Calculated properties

AlN, zirconium-carbon pair (ZrAl–CN), in its lowest form at each charge by DD-r2SCAN (remark: not checked against measurements) → trap level E_t − E_v (0/+) 1.69 eV, rate of change with pressure of E_T − E_V for the (+1/0) level 2 meV/GPa, d[E_C − ε(+1/0)]/dP 42 meV/GPa
monoclinic HfO2 (P21/c), Nb on Hf's site next to a vacancy of O, charge -2, spin 1/2, on the O site with 4 Hf at a mean 2.20 Å, about C1 symmetry, nucleus: Hf with 6 O at 2.01 to 2.31 Å, 3.1 Å from the atom with the most spin by HSE (remark: hardly checked against measurements for such a metal; the isotropic part lacks core polarization) → A_iso(¹⁷⁷Hf) -18.9 MHz, dipolar ¹⁷⁷Hf hyperfine coupling constant T (A∥ = a_iso + 2T) 0.68 MHz
amorphous In-Zn oxide (In:Zn = 1:5), Zn atom (bonded to 4 O; 3.28 Å from the defect) at an O vacancy (charge +2; the missing O was bonded to 4 Zn; nearest metals Zn at 2.0 Å, Zn at 2.1 Å, Zn at 2.3 Å, Zn at 2.5 Å and Zn at 3.3 Å) by HSE06 on r2SCAN geometries (remark: such values missed their lab check; a learned potential made the glass; includes a lasting rearrangement of the glass; the sign means little, as η is near 1) → C_Q(⁶⁷Zn) 13.1 MHz
three-coordinated Si defect (2 × Si, 1 × O neighbors) near the interface of Si(001) with HfO2, 0.4 Å into the Si from interface 1, the upper (001) face of Si against HfO2, total charge 0, reaction: Si• + H2S → Si-SH + H by HSE (remark: one path at one site in one model; the bonds that change differ from those named; the released atom ends up bonded, not free; not checked against measurements) → apparent reaction barrier measured from the isolated neutral dangling bond and gaseous H2S 0.75 eV, final-state energy on the reaction path, measured from the unreacted neutral dangling bond and isolated H2S 0.42 eV
rutile SnO2, tungsten at the tin position (WSn), charge +1, spin 1/2, about D2h symmetry, nucleus: Sn with 6 O at 2.05 to 2.10 Å, 3.22 Å from the atom with the most spin, mean of 2 alike by HSE (remark: sensitive to the k-mesh) → local spin population from Voronoi analysis 0.023 electrons, local s-channel spin population (PAW-sphere projection) 0.026 electrons, spin-up minus spin-down p occupation in the atom's PAW sphere 0.009 electrons, d-projected spin magnetization within the atom's PAW sphere 0.002 electrons, f component of the site's PAW-sphere spin magnetisation 0.001 electrons
H–Si(100)(2×1) with one Si–H bond per dimer atom, band of the C-C stretch of CH bonded to two C (mixed with the bend of CH bonded to two C; the 3rd highest in wavenumber of 4 such; one mode per cell) at the reacting site after the step Si-H* + SiPh(OMe)3 → Si-SiPh(OMe)2* + MeOH, 1.2 nm² cell by GGA-PBEsol (remark: not checked against measurements; the product may have lower forms) → out-of-plane IR intensity per cell 0.8 km/mol
amorphous In-Zn oxide (In:Zn = 1:1), O atom (bonded to 3 In and 1 Zn; 3.25 Å from the defect) at interstitial H (charge -1; as a hydroxyl; nearest metals In at 2.6 Å, Zn at 2.6 Å, In at 2.6 Å, In at 2.9 Å and Zn at 2.9 Å) by r²SCAN (remark: not checked against measurements; a learned potential made the glass; metals trap two of the electrons, and in HSE06 such forms are almost never as stable as charge +1; includes a lasting rearrangement of the glass; without the cell's charged background, about 0.2 eV higher per unit of positive charge; with the core hole its sign may differ) → initial-state contribution to the O 1s binding energy shift from the average over O atoms in the defect-free film -0.22 eV, initial-state O 1s core-level binding energy shift relative to the same atom in the defect-free structure 0.05 eV
SiH2Cl2 on fluorinated α-Al2O3(0001) (5.1 terminal and 5.1 bridging F per nm²), coverage 0.73 per nm², reacted: split into SiH2Cl (on F) and Cl (on Al), 1 Si-Cl bond opened by ωB97M-V//r2SCAN+rVV10 (remark: not checked against measurements; other products may be lower) → reactive chemisorption energy, gas-phase reference (negative = exothermic) -1.05 eV
cubic ZnS, barium at the zinc position (BaZn) by DD-RSH-CAM (remark: a charge may not be stable) → zero-phonon line for electron capture in charge state +1 3.40 eV, reorganisation energy λ for electron capture by a centre of charge +1 0.73 eV, average vibrational quantum for electron capture by a centre of charge +1 27 meV, S (Huang–Rhys, lower bound) for e⁻ capture at q = +1 27.0, classical electron capture barrier ΔE_b (initial charge +1) 2.44 eV, PL peak position for radiative electron capture by the +1 charge state 2.67 eV
hexagonal La2O3, potassium at the lanthanum position (KLa) by r²SCAN (remark: this charge state isn't settled) → K–O nearest-neighbour bond length for charge +1 2.49 Å, displacement of K from the lattice site in charge state +1 0.55 Å
gallium zinc oxide (amorphous, 1 Ga per 5 Zn), Zn atom (bonded to 4 O; 3.13 Å from the defect) at an O vacancy (charge +2; the missing O was bonded to 1 Ga and 2 Zn; nearest metals Zn at 1.8 Å, Zn at 1.8 Å, Ga at 2.9 Å, Zn at 3.1 Å and Zn at 3.5 Å) by r²SCAN (remark: not checked against measurements; a learned potential made the glass; without the cell's charged background, about 0.2 eV higher per unit of positive charge; with the core hole its sign may differ) → initial-state contribution to the Zn 1s binding energy shift from the average over Zn atoms in the defect-free film -0.18 eV, initial-state Zn 1s core-level binding energy shift relative to the same atom in the defect-free structure -0.34 eV
Cp adsorbed on Si-terminated NiSi2(111) precovered with 5.2 CH3 per nm², 1.15 nm² cell by rev-vdW-DF2 → net Bader charge of the adsorbate -0.61 e, Δφ on adsorption -0.01 eV, ω_max of the adsorbate (harmonic) 3176 cm⁻¹
reaction [CH3][N]1[SiH]2[N]([CH3])[C]12[CH3]* → [CH3][N]1[Si]2[N]([CH3])[C]12[CH3]* + H* on Ni(111) by harmonic transition-state theory on RPBE//rev-vdW-DF2 (remark: it probably has a faster way to split) → log10 of the reverse rate coefficient in s⁻¹ per surface site at 300 °C, for unit coverages of the reacting species 10.1, log10 of the reactive uptake coefficient per gas-surface collision at T = 300 °C 0.0
shorted capacitor of tetragonal (P4mm) PbTiO3 (001) between Ru(0001) electrodes, 11 cation planes thick, ending in TiO2, hcp Ru strained to fit the film, abrupt single-domain model by RPBE on r2SCAN+rVV10 geometries (remark: the same calculation in r2SCAN+rVV10 missed its lab check; a band edge is near the Fermi level in r2SCAN+rVV10, so carriers may spill into the film; electrons in the film probably pin an interface's barrier; includes any change in the interface's bonding) → n-type Schottky barrier for P away from the electrode relative to P toward it 0.15 eV
*HCOOH → *COOH + *H on PF3*-precovered Mo(110), 3.6 PF3* nm⁻², 1.12 nm² cell by rev-vdW-DF2 (remark: not checked against measurements) → reaction energy at infinite separation of the adsorbed species -0.45 eV
(101) surface of α-cristobalite SiO2 bearing 2.4 trimethylsiloxy and 2.4 OH groups per square nanometer, N atom (in a molecule with no bond to the surface; bonded to 2 H and C; accepting an H bond from O, donating 2 H bonds to O) of intact adsorbed (3-aminopropyl)triethoxysilane, coverage 0.61 per nm² by HSE06 ΔSCF on r2SCAN+rVV10 geometries (remark: its lab check passed, but had no case like this; one of several forms of this termination) → N 1s core-level binding energy (CLBE, from the surface's pre-adsorption vacuum level, aligned to one measured peak) 403.95 eV
GaP, cobalt hopping between interstitial positions, path: the lowest for long-range travel, charge +1 by r²SCAN (remark: a rival form or path lies close; not checked against measurements) → activation energy for migration under hydrostatic strain, volume change -1.5% 0.631 eV, activation energy for migration under hydrostatic strain, volume change +1.5% 0.549 eV, diffusion barrier with -2% equibiaxial strain applied in the (001) plane (most favourable orientation) 0.647 eV, diffusion barrier with +2% equibiaxial strain applied in the (001) plane (most favourable orientation) 0.517 eV, migration energy at -1% strain under uniaxial stress along [110], most favorable orientation 0.598 eV, migration energy at +1% strain under uniaxial stress along [110], most favorable orientation 0.565 eV
aqueous [Ca(HSO4)(H2O)7]⁺ ion, square antiprismatic, singlet, ligand bound by 1 sulfuryl O, protonated at sulfuryl O; ligand, in any protonation state: sulfate by ωB97M-V/SMD//B3LYP-D4 with no outer waters → ε_HOMO -10.555 eV, orbital energy of the possibly diffuse LUMO 0.342 eV, gas-to-solution transfer energy (continuum solvent model) -498.0 kJ mol⁻¹, dipole moment in the center-of-mass frame 29.20 D
gallium zinc oxide (amorphous, 1 Ga per 2 Zn), O atom (bonded to 1 Ga and 3 Zn; 3.31 Å from the defect) at an O vacancy holding one H (charge -1; as H on metal; the missing O was bonded to 1 Ga and 3 Zn; nearest metals Zn at 1.3 Å, Ga at 1.7 Å, Zn at 2.0 Å, Zn at 2.1 Å and Zn at 3.2 Å) by LAK on r2SCAN geometries (remark: such values missed their lab check; a learned potential made the glass; it may ionize in a larger cell; metals trap two of the electrons, and in HSE06 such forms are almost never as stable as charge +1) → oxygen-17 quadrupolar coupling C_Q 3.32 MHz
added nitrogen atom in amorphous TiN, mean over cells, without zero-point energy by PBEsol on rescaled r2SCAN geometries (remark: not checked against measurements; exchange with the host's own atoms wasn't searched, and may be easier; for H in metallic glasses such barriers are mostly above the measured ones; a learned potential made the glass) → permeation activation energy (per atom, referenced to gas-phase N2) 1.06 eV
reaction Rh(acac)(cod)* → Rh(CH3C(O)CHC(CH2)O)(cod)* + H* on Rh(211) precovered with 7.9 NH per nm², 1.78 nm² cell, acac: acetylacetonate, cod: 1,5-cyclooctadiene by rev-vdW-DF2 (remark: this method missed its lab check on clean surfaces' barriers; any barrier to entering the layer is left out) → transition-state energy referenced to the vapor-phase reactant -0.18 eV
amorphous In-Zn oxide (In:Zn = 2:1), O atom (bonded to 3 In and 1 Zn; 3.62 Å from the defect) at interstitial H (charge +1; as a hydroxyl; nearest metals In at 2.6 Å, In at 2.7 Å, In at 2.8 Å, In at 2.9 Å and In at 3.0 Å) by HSE06 on r2SCAN geometries (remark: such values missed their lab check; a learned potential made the glass) → oxygen-17 quadrupolar coupling C_Q 3.42 MHz
TiAl3 (I4/mmm), freestanding 1.37 nm thick membrane with (112) surface orientation, made, D022 structure, 6 atomic layers by PBEsol on rescaled r2SCAN geometries (remark: functionals differ widely on its moments) → largest local magnetic moment on any atom 0.00 μ_B
ligand-transfer intermediate in the gas-phase reaction Mo(CH3)3F3 + Al(CH3)3 → Mo(CH3)4F2 + Al(CH3)2F, singlet, with both the old and the new bonds by PBE0-D3(BJ)//ωB97X-D3(BJ) (remark: not checked against measurements) → enthalpy minus the summed enthalpies of the isolated reactants, all at 298 K -76.3 kJ mol⁻¹